ScI3 [P63/m], started as P63; SCAN+rVV10 (remark: doubtful: it includes the strain energy of another functional's geometry); structural energy difference relative to the P63/m form: 0.01 meV per atom